Relaxed structures from a DFT study of these cases:
- a Si vacancy with added H near the interface of HfSiO4 on Si(001)
- a Si vacancy near the interface of HfSiO4 on Si(001)

They can include metastable forms and reference structures, such as a clean host or a free molecule. Learned potentials proposed many of the starting structures, and made any amorphous part.

A periodic cell (H5Hf19O88Si122, net moment 1 μB), relaxed in HSE06:
234
Lattice="10.8885 0 0 0 10.8885 0 -1.2979 0.0441 32.6726" pbc="T T T"
O 1.166 3.885 0.1
O 3.568 6.759 0.106
O 9.225 1.363 0.166
Si 0.235 5.186 0.475
Si 4.805 5.723 0.463
Si 5.611 10.196 0.49
Si 8.095 2.446 0.643
Si 10.334 0.286 0.705
Si 2.537 7.879 0.75
Si 7.402 8.592 0.66
Si 2.243 2.832 0.77
Si 9.309 4.127 1.749
Si 6.466 1.187 1.784
Si 6.427 6.811 1.822
Si 3.818 4.09 1.915
Si 3.829 9.465 1.893
Si 9.167 9.51 1.899
Si 1.014 1.352 2.066
Si 1.083 6.679 2.08
Si 7.856 5.417 3.106
Si 5.156 2.618 3.163
Si 10.523 8.107 3.239
Si 2.433 10.818 3.25
Si 10.546 2.779 3.307
Si 5.101 8.072 3.309
Si 7.828 10.847 3.293
Si 2.475 5.36 3.394
Si 6.527 4.011 4.51
Si 3.773 1.315 4.589
Si 9.192 1.352 4.616
Si 9.156 6.746 4.577
Si 1.044 9.455 4.584
Si 6.474 9.459 4.633
Si 1.051 4.03 4.694
Si 3.795 6.74 4.715
Si 10.569 10.841 5.934
Si 2.402 2.63 5.995
Si 7.832 2.686 5.96
Si 5.175 5.328 5.966
Si 10.538 5.412 5.96
Si 2.394 8.117 5.98
Si 7.828 8.089 5.98
Si 5.104 10.827 5.962
Si 1.031 1.274 7.348
Si 6.475 1.296 7.299
Si 3.784 3.981 7.334
Si 9.196 4.033 7.323
Si 6.481 6.718 7.348
Si 1.029 6.755 7.302
Si 3.743 9.477 7.344
Si 9.211 9.469 7.303
Si 2.398 5.385 8.632
Si 5.11 2.584 8.697
Si -0.342 2.655 8.677
Si 7.837 5.362 8.701
Si -0.299 8.117 8.654
Si 5.102 8.097 8.69
Si 2.374 10.802 8.725
Si 7.821 10.817 8.654
Si 9.159 1.288 10.023
Si 1.057 4.026 9.995
Si 6.455 3.967 10.024
Si 3.71 6.745 10.035
Si 9.239 6.753 9.981
Si 3.771 1.213 10.098
Si 1.02 9.438 10.089
Si 6.474 9.459 10.051
Si 2.423 2.673 11.345
Si 5.077 5.345 11.322
Si -0.319 5.385 11.335
Si 7.906 8.109 11.33
Si 7.774 2.598 11.41
Si -0.39 10.812 11.384
Si 2.372 8.069 11.473
Si 5.089 10.701 11.526
Si 6.587 6.625 12.543
Si 1.034 1.307 12.619
Si 9.205 4.001 12.631
Si 6.388 1.273 12.841
Si 3.755 4.032 12.754
Si 0.965 6.726 12.792
Si 9.137 9.487 12.806
Si 3.728 9.311 12.974
H 5.831 7.547 13.43
Si -0.334 2.646 13.923
Si 7.842 5.317 13.985
Si 2.352 10.892 14.014
Si 2.331 5.329 14.069
Si -0.387 8.126 14.149
Si 5.067 2.717 14.197
Si 7.689 10.772 14.216
Si 4.513 8.217 15.056
Si 9.092 1.435 15.27
Si 0.923 4.012 15.36
Si 8.958 6.832 15.384
Si 0.998 9.598 15.388
Si 3.574 1.399 15.484
Si 6.415 4.181 15.497
Si 6.362 9.558 15.847
Si 5.396 6.241 16.207
Si -0.635 5.293 16.509
Si -0.308 0.223 16.558
Si 2.799 8.792 16.702
Si 1.887 2.45 16.827
Si 8.161 3.01 16.777
Si 4.821 0.069 16.936
Si 7.241 7.59 16.913
O 0.778 1.282 17.22
O 9.224 4.197 17.152
H 4.405 6.019 17.299
H 9.856 10.389 17.634
O 0.168 6.086 17.652
O 3.679 9.918 17.719
O 2.165 7.904 17.884
O 8.106 2.122 18.114
O 5.316 1.051 18.155
O 2.258 2.967 18.314
O 7.629 7.487 18.5
Hf 0.711 7.224 19.095
Si 4.847 1.204 19.682
O 10.031 8.605 19.694
O -0.265 0.552 19.793
O 3.231 0.866 19.78
Hf 8.886 1.816 19.926
O 9.862 5.957 20.03
O 4.182 7.871 19.97
O 1.407 9.372 19.994
Hf 3.366 9.628 19.982
Hf 1.585 2.259 20.061
O -0.091 3.348 20.183
O 4.444 5.205 20.233
O 2.008 6.341 20.221
O 7.583 0.465 20.306
O 5.201 2.629 20.308
Hf 8.347 7.352 20.346
Si -0.104 9.916 20.368
O 8.365 3.707 20.469
O 5.278 10.694 20.488
Si 3.565 6.517 20.639
Si 9.743 4.479 20.744
Si 4.329 3.81 21.037
O 2.783 3.381 21.091
O 7.68 9.065 21.264
Si 6.71 10.441 21.435
O 7.152 6.302 21.677
O 1.438 1.1 21.932
O -0.379 9.925 21.956
O 9.383 1.681 22.092
O 3.195 9.889 22.07
O 3.646 6.764 22.215
O 9.973 4.806 22.323
O 9.362 7.456 22.367
O 4.956 4.039 22.543
O 5.783 9.302 22.564
Si 2.712 0.429 22.747
O 6.978 0.62 22.666
O 3.884 1.476 22.932
Si 8.087 1.718 23.123
Si 9.722 6.128 23.232
Hf 7.406 8.066 23.169
Hf -0.131 0.411 23.271
Hf 6.654 5.107 23.346
Hf 4.203 8.262 23.346
O 7.399 3.157 23.376
O 5.782 7.022 23.875
O 1.892 0.097 24.114
O 8.319 6.007 24.084
O 2.162 8.036 24.051
Hf 4.644 2.781 24.224
O 0.118 6.243 24.176
O 8.977 1.035 24.341
O 7.887 9.2 24.646
Si 1.402 6.87 24.9
O -0.187 10.047 24.917
O 5.704 1.362 25.023
O 5.707 4.449 25.19
O 4.017 9.285 25.19
O 3.075 3.178 25.344
O 2.483 5.71 25.253
Hf 1.789 9.485 25.72
Hf 8.92 10.357 25.79
Si 2.568 4.428 26.236
O 1.004 7.736 26.203
Si 5.952 1.139 26.579
Si 4.56 9.325 26.72
O 7.486 0.709 26.907
O -1.024 1.195 26.973
O 1.115 4.286 26.956
O 5.665 8.201 27.087
O 5.103 10.782 27.102
Hf 5.756 4.462 27.241
O 1.223 10.656 27.214
O 5.675 2.535 27.305
O 9.016 9.202 27.402
O 3.627 4.638 27.474
O 3.191 9.155 27.544
Si 0.236 0.788 27.843
O 7.667 4.732 27.773
O 1.16 2.02 28.424
Si 5.82 7.677 28.638
Hf 8.435 1.102 28.681
O 5.216 6.168 28.667
Hf 0.629 4.096 28.797
O 9.599 3.204 28.908
Si 8.507 8.902 28.897
Si 8.677 4.589 29.023
O 7.408 7.702 28.991
O 3.563 0.849 29.113
O -0.895 5.599 29.093
O -0.562 0.303 29.198
O 7.876 10.272 29.466
Si 2.329 1.696 29.611
O 5.289 3.83 29.565
O 4.929 8.584 29.609
Hf 3.705 5.046 29.724
O 1.639 5.713 29.664
Hf 3.363 9.782 29.704
O 7.195 2.075 29.78
O -1.062 8.5 29.822
O 2.431 3.309 29.914
O 1.629 8.777 29.951
Si 6.574 3.387 30.447
O 7.756 4.531 30.364
Hf 0.186 7 30.429
O 1.587 0.663 30.625
Hf 0.205 10.088 30.758
O 3.974 5.36 31.619
O 3.836 10.229 31.613
O -0.932 6.067 31.751
O 6.128 3.147 31.971
H 6.519 8.232 31.962
O 0.415 8.4 32.077
O -1.046 10.745 32.068
H 1.636 2.176 32.343

A periodic cell (H5Hf19O88Si122, charge +3, net moment 2 μB), relaxed in HSE06:
234
Lattice="10.8885 0 0 0 10.8885 0 -1.2979 0.0441 32.6726" pbc="T T T"
O 1.163 3.914 0.122
O 3.575 6.798 0.138
O 9.219 1.408 0.199
Si 0.234 5.216 0.468
Si 4.806 5.753 0.466
Si 5.606 10.227 0.505
Si 8.083 2.49 0.65
Si 10.326 0.328 0.724
Si 7.403 8.629 0.657
Si 2.245 2.854 0.765
Si 2.527 7.908 0.756
Si 6.458 1.225 1.794
Si 9.31 4.171 1.767
Si 6.429 6.851 1.825
Si 3.817 4.119 1.918
Si 3.821 9.502 1.907
Si 9.159 9.543 1.908
Si 1.018 1.393 2.085
Si 1.072 6.709 2.098
Si 7.855 5.464 3.104
Si 5.159 2.659 3.16
Si 10.521 8.149 3.236
Si 7.831 0.007 3.288
Si 10.546 2.825 3.306
Si 5.096 8.111 3.307
Si 2.433 10.855 3.253
Si 2.469 5.384 3.387
Si 6.528 4.056 4.502
Si 3.78 1.357 4.584
Si 9.191 1.394 4.611
Si 9.159 6.786 4.575
Si 1.043 9.494 4.578
Si 6.477 9.505 4.625
Si 1.053 4.068 4.702
Si 3.787 6.783 4.706
Si 7.836 2.737 5.944
Si 5.175 5.374 5.941
Si 5.113 10.88 5.949
Si 10.573 10.885 5.912
Si 2.411 2.669 5.982
Si 10.54 5.458 5.953
Si 7.832 8.138 5.961
Si 2.383 8.157 5.968
Si 1.036 1.312 7.318
Si 6.485 1.356 7.285
Si 3.791 4.034 7.306
Si 9.198 4.077 7.305
Si 1.026 6.799 7.299
Si 6.481 6.768 7.317
Si 3.75 9.518 7.307
Si 9.22 9.515 7.274
Si -0.331 2.699 8.638
Si 2.41 5.428 8.606
Si 5.102 8.143 8.649
Si -0.317 8.159 8.641
Si 7.841 10.866 8.612
Si 5.129 2.67 8.673
Si 7.84 5.418 8.668
Si 2.388 10.849 8.677
Si 3.774 1.291 10.026
Si 9.176 1.335 9.98
Si 1.058 4.072 9.951
Si 6.467 4.061 10.019
Si 3.734 6.782 10.002
Si 9.208 6.803 9.978
Si 1.041 9.478 10.032
Si 6.484 9.512 9.98
Si 2.44 2.739 11.293
Si -0.32 5.422 11.288
Si 7.843 8.156 11.319
Si -0.347 10.859 11.315
Si 7.806 2.669 11.353
Si 5.109 5.449 11.354
Si 2.38 8.1 11.409
Si 5.119 10.792 11.406
Si 1.077 1.346 12.555
Si 9.23 4.042 12.61
Si 6.399 1.355 12.749
Si 3.764 4.091 12.716
Si 0.993 6.728 12.737
Si 6.529 6.778 12.683
Si 9.159 9.529 12.69
Si 3.81 9.363 12.808
Si 2.467 0.051 13.904
Si -0.273 2.688 13.89
Si 7.849 5.34 13.973
Si -0.432 8.102 14.024
Si 7.809 0.019 14.058
Si 5.088 2.774 14.137
Si 2.335 5.344 14.066
Si 5.24 7.97 14.267
Si 0.94 9.663 15.075
Si 9.144 1.496 15.233
Si 3.604 1.464 15.419
Si 0.977 3.982 15.383
Si 9.067 6.77 15.38
Si 6.429 4.185 15.493
Si 6.364 9.691 15.463
Si 5.36 6.299 16.052
Si -0.293 0.194 16.472
Si -0.578 5.212 16.551
H 7.202 8.961 16.626
Si 1.923 2.391 16.842
Si 8.166 2.973 16.813
Si 2.291 8.977 16.777
Si 4.757 10.886 16.765
H 4.257 6.29 17.048
Si 7.346 7.284 16.953
O 0.835 1.177 17.145
O 9.189 4.193 17.161
O 3.64 9.716 17.228
H 9.938 10.264 17.52
O 0.217 5.904 17.749
O 1.64 8.098 17.864
O 5.233 0.737 18.143
O 8.141 2.045 18.119
O 2.296 2.788 18.357
O 7.652 7.291 18.522
Hf 0.589 7.053 19.24
O 4.081 7.788 19.38
Si 4.752 0.998 19.671
O -0.2 0.43 19.832
O 3.165 0.558 19.823
O 10.029 8.53 19.784
Hf 8.908 1.697 19.963
Hf 1.582 2.102 20.121
O 9.855 5.849 20.102
O 2.072 6.189 20.123
O 5.082 2.478 20.223
O -0.079 3.233 20.233
O 7.593 0.358 20.329
O 4.496 5.174 20.308
Si 3.634 6.546 20.336
O 1.459 9.196 20.257
Hf 8.332 7.264 20.444
O 8.369 3.59 20.49
Hf 3.429 9.355 20.475
Si -0.055 9.808 20.482
O 5.274 10.572 20.568
Si 9.742 4.35 20.809
Si 4.32 3.713 21.029
O 2.77 3.306 21.073
O 7.645 8.973 21.317
Si 6.72 10.381 21.496
O 7.141 6.218 21.694
O 3.68 7.474 21.703
O 1.418 1.054 22.031
O -0.417 9.875 22.048
O 9.374 1.616 22.117
O 9.945 4.718 22.382
O 9.348 7.371 22.387
O 3.221 9.933 22.411
O 4.965 3.961 22.53
O 6.966 0.593 22.687
O 5.797 9.277 22.67
Si 2.673 0.492 22.944
O 3.84 1.543 22.991
Si 8.086 1.666 23.155
Hf 7.386 7.99 23.235
Si 9.707 6.055 23.281
Hf -0.161 0.363 23.364
O 7.421 3.113 23.41
Hf 6.654 5.005 23.373
Hf 4.213 8.275 23.494
O 5.694 6.927 23.837
O 8.287 5.973 24.115
O 2.2 7.938 24.08
O 0.105 6.202 24.208
O 1.828 0.185 24.294
Hf 4.633 2.776 24.31
O 8.955 0.982 24.38
O 7.864 9.129 24.69
Si 1.398 6.811 24.942
O -0.22 9.972 24.978
O 5.673 1.316 25.053
O 5.699 4.439 25.199
O 2.479 5.642 25.257
O 3.981 9.328 25.261
O 3.059 3.123 25.422
Hf 1.749 9.457 25.817
Hf 8.884 10.305 25.85
O 1.007 7.679 26.241
Si 2.545 4.39 26.283
Si 5.933 1.126 26.615
Si 4.532 9.347 26.793
O 7.459 0.673 26.933
O -1.056 1.161 26.991
O 1.085 4.284 26.984
O 5.641 8.22 27.128
O 5.064 10.802 27.177
O 5.686 2.544 27.308
Hf 5.743 4.472 27.287
O 1.15 10.581 27.314
O 8.979 9.16 27.448
O 3.607 4.629 27.509
O 3.154 9.149 27.591
O 7.646 4.762 27.796
Si 0.194 0.78 27.885
O 1.14 2.011 28.428
Hf 8.395 1.109 28.711
O 5.177 6.179 28.686
Si 5.786 7.685 28.682
Hf 0.602 4.094 28.824
O 9.572 3.22 28.918
Si 8.464 8.899 28.948
Si 8.662 4.612 29.041
O 3.548 0.852 29.133
O -0.907 5.615 29.113
O 7.367 7.7 29.053
O -0.612 0.341 29.251
O 7.837 10.279 29.493
Si 2.309 1.696 29.619
O 5.28 3.846 29.565
O 4.887 8.593 29.645
Hf 3.675 5.051 29.737
O 1.625 5.717 29.68
Hf 3.324 9.795 29.742
O 7.172 2.086 29.823
O 2.403 3.308 29.931
O -1.095 8.517 29.863
O 1.592 8.768 29.98
O 7.743 4.552 30.384
Hf 0.181 7.023 30.42
Si 6.559 3.413 30.463
O 1.574 0.649 30.63
Hf 0.171 10.097 30.777
O 3.964 5.377 31.633
O 3.814 10.253 31.642
O -0.938 6.099 31.762
O 6.108 3.193 31.993
H 6.522 8.275 31.959
O 0.392 8.421 32.105
O -1.051 10.778 32.102
H 1.624 2.194 32.333
